Calculated properties

## monoclinic Ac2La6O10NF (Pm)
r2SCAN meta-GGA results
energy of formation: -3.5 eV per atom